crystal	symmetry	case	method	theoretical smallest direct gap [eV]
monoclinic TlAlCl$_{2}$F$_{4}$	C2/m, No. 12	using the TlGaCl$_{2}$F$_{4}$ cell parameters	CAM-B3LYP	6.130